| Crystal | Case | Functional | Remark | Result |
|---|---|---|---|---|
| O(2×2)/Ru(0001) surface with hcp-site O at 1/4 ML coverage | N atom (bonded to 2 C and Si) of intact adsorbed SiH2(NEt2)2, coverage 0.57 per nm² | PBEsol ΔSCF on r2SCAN+rVV10 geometries | its lab check passed, but had no case like this; partly dissociated, with a bond stretched by over 18%; at best metastable, as a reacted form is lower; a bond of the surface opens | core-level N 1s binding energy (from the Fermi level, calibrated to one measured line) 398.23 eV |
| fluorinated wurtzite ZnO(10-10), with 11.9 F per nm² | N atom (bonded to 2 H and C, and to Zn of the surface; donating an H bond to F) of intact adsorbed aniline, coverage 0.75 per nm² | PBEsol ΔSCF on r2SCAN+rVV10 geometries | its lab check passed, but had no case like this; the surface is metastable, as it has a lower form; a bond of the surface opens | core-level N 1s binding energy (from the vacuum level of the adsorbate-free surface, calibrated to one measured line) 407.03 eV |
| clean TiN(100) | N atom (in C2H6N; bonded to 2 C, and to 2 Ti of the surface) of the adsorbed product of the step Hf(NMe2)3* → Hf(NMe2)2* + NMe2* (earlier: Hf(NMe2)4 dissociates at its bond to NMe2), coverage 0.86 per nm² | RPBE ΔSCF on r2SCAN+rVV10 geometries | its lab check passed, but had no case like this; the program warned about the relaxation's electronic state; the product may have lower forms | core-level N 1s binding energy (from the Fermi level, calibrated to one measured line) 397.82 eV; core-level N 1s binding-energy shift (relative to the substrate's own line) 0.60 eV |
| H-terminated Si(100)-(2×1) (one H per dimer atom) | N atom (in NO; bonded to O, and to 2 Si of the surface) of reacted NO (inserted into a surface Si-Si bond), coverage 0.85 per nm² | HSE06 ΔSCF on r2SCAN+rVV10 geometries | its lab check passed, but had no case like this; other products may be lower; less sure, as electrons probably drifted into a level that the hole pulls down | core-level N 1s binding energy (from the vacuum level of the adsorbate-free surface, calibrated to one measured line) 403.99 eV |
| bare (110) surface of rutile TiO₂ | N atom (in C6H18HfN3; bonded to 2 C and Hf) of reacted Hf(NMe2)4 (split into C6H18HfN3 (on O and Ti) and C2H6N (on Ti)), coverage 0.87 per nm² | r2SCAN ΔSCF on r2SCAN+rVV10 geometries | its lab check passed, but had no case like this; other products may be lower | core-level N 1s binding energy (from the vacuum level of the adsorbate-free surface, calibrated to one measured line) 403.79 eV |
| clean (111) surface of platinum | N atom (in C6H18N3Si; bonded to 2 C and Si) of reacted SiH(NMe2)3 (split into C6H18N3Si (on Pt) and H (on Pt)), coverage 0.94 per nm² | r2SCAN ΔSCF on r2SCAN+rVV10 geometries | its lab check passed, but had no case like this; other products may be lower; the hole is probably overscreened in this small cell | core-level N 1s binding energy (from the Fermi level, calibrated to one measured line) 398.40 eV |
| clean β-Si₃N₄(0001) surface | surface N atom (bonded to H and 2 Si; 0.3 Å below the adsorbate-free surface's top heavy atom) beside reacted SiH(NMe2)3 (split into C6H18N3Si (on N and Si) and H (on N)), coverage 0.67 per nm² | r2SCAN ΔSCF on r2SCAN+rVV10 geometries | its lab check passed, but had no case like this; the surface is metastable, as it has a lower form; other products may be lower | core-level N 1s binding energy (from the vacuum level of the adsorbate-free surface, calibrated to one measured line) 403.60 eV; core-level N 1s binding-energy shift (relative to the substrate's own line) 0.97 eV; initial-state part of the N 1s shift (relative to the substrate's own line) 0.54 eV; final-state (screening) part of the N 1s shift (relative to the substrate's own line) 0.43 eV |
| clean GaN(101̄0) | N atom (bonded to 2 C and Ti, and to Ga of the surface; one of 2 alike) of intact adsorbed Ti(NMe2)4, coverage 1.01 per nm² | HSE06 ΔSCF on r2SCAN+rVV10 geometries | its lab check passed, but had no case like this; partly dissociated, with a bond stretched by over 18% | core-level N 1s binding energy (from the vacuum level of the adsorbate-free surface, calibrated to one measured line) 403.59 eV; core-level N 1s binding-energy shift (relative to the substrate's own line) 1.80 eV |
| SiO₂/Si(001) system with nitrogen incorporation | added N atom (bonded to 3 Si at 1.83 to 1.85 Å; 1.8 Å into the Si from the interface) at a Si dangling bond (backed by three Si) with N in place of the Si (charge 0; 1.8 Å into the Si from the interface) in a stack | r2SCAN ΔSCF on HSE06 geometries | atoms' shifts narrowly missed their lab check; one small model of the interface | core-level N 1s binding energy (from the valence band maximum of Si, calibrated to one measured line) 397.38 eV |
| α-cristobalite SiO₂(101) surface with 4.9 single silanol groups per nm² | N atom (in C3H11AlNO3; bonded to 3 C and Al) of the adsorbed product of the step O-AlH2(NMe3)* + O3 → O-AlH(NMe3)(OOOH)* (earlier: AlH3(NMe3) binds at O-H and loses H as H2), coverage 0.61 per nm² | PBEsol ΔSCF on r2SCAN+rVV10 geometries | its lab check passed, but had no case like this; the product may have lower forms | core-level N 1s binding energy (from the vacuum level of the adsorbate-free surface, calibrated to one measured line) 407.03 eV |
| (1̄11)-oriented monoclinic HfO₂ after surface hydroxylation (2.3 × 10¹⁴ terminal and 2.3 × 10¹⁴ bridging OH groups/cm²) | N atom (in C8H19N2OW; bonded to C and W) of the adsorbed product of the step O-W(NtBu)2(NMe2)* + H2O → O-W(NtBu)2(OH)* + HNMe2 (earlier: W(NtBu)2(NMe2)2 binds at O-H and loses NMe2 as HNMe2), coverage 0.76 per nm² | r2SCAN ΔSCF on r2SCAN+rVV10 geometries | its lab check passed, but had no case like this; the product may have lower forms | core-level N 1s binding energy (from the vacuum level of the adsorbate-free surface, calibrated to one measured line) 402.59 eV |
| bare InP(110) | N atom (in C6H18N3Ti; bonded to 2 C and Ti, and to In of the surface) of the adsorbed product of the step Ti(NMe2)4 → Ti(NMe2)3* + NMe2*, coverage 0.68 per nm² | PBEsol ΔSCF on r2SCAN+rVV10 geometries | its lab check passed, but had no case like this; the product may have lower forms | core-level N 1s binding energy (from the vacuum level of the adsorbate-free surface, calibrated to one measured line) 403.56 eV |
| (2×1)-reconstructed Si₀.₅Ge₀.₅(100) with each dimer atom capped by a single H | N atom (in C6H18N3Sn; bonded to 2 C and Sn; one of 3 alike) of the adsorbed product of the step Si-H* + Sn(NMe2)4 → Si-Sn(NMe2)3* + HNMe2, coverage 0.82 per nm² | r2SCAN ΔSCF on r2SCAN+rVV10 geometries | its lab check passed, but had no case like this; one random arrangement of the alloy; the product may have lower forms | core-level N 1s binding energy (from the vacuum level of the adsorbate-free surface, calibrated to one measured line) 402.02 eV |
| TiN(001)/a-Al₂O₃/TiN(001) MIM structure | N atom (bonded to 1 H at 1.04 Å and 3 Ti at 2.14 to 2.16 Å; bonded to the added H; 4.2 Å into the electrode from the electrode's other outer plane) at interstitial H (3.6 Å into the electrode from the electrode's outer plane) in a stack | PBEsol ΔSCF on r2SCAN geometries | atoms' shifts narrowly missed their lab check; one small model of the interface; the stack has a lower, rebuilt form | core-level N 1s binding energy (from the Fermi level, calibrated to one measured line) 398.08 eV; core-level N 1s binding-energy shift (relative to the mean line inside the electrode without the defect) 0.71 eV; initial-state part of the N 1s shift (relative to the mean line inside the electrode without the defect) 0.43 eV; final-state (screening) part of the N 1s shift (relative to the mean line inside the electrode without the defect) 0.28 eV |
| hydroxylated monoclinic ZrO2(-111), with 4.5 bridging OH per nm² | N atom (bonded to 2 C and Si; accepting an H bond from O) of intact adsorbed SiH2(NEt2)2, coverage 0.75 per nm² | HSE06 ΔSCF on r2SCAN+rVV10 geometries | its lab check passed, but had no case like this; a bond of the surface opens | core-level N 1s binding energy (from the vacuum level of the adsorbate-free surface, calibrated to one measured line) 402.90 eV |
| zinc-blende ZnS(110) with one H₂S per top-layer Zn, one third dissociated to SH + H | N atom (in C6H7N; bonded to 2 H and C, and to Zn of the surface; donating an H bond to S) of reacted aniline (bonded to the surface, from which H2S came loose), coverage 0.82 per nm² | PBEsol ΔSCF on r2SCAN+rVV10 geometries | its lab check passed, but had no case like this; the surface is metastable, as it has a lower form; other products may be lower | core-level N 1s binding energy (from the vacuum level of the adsorbate-free surface, calibrated to one measured line) 404.69 eV |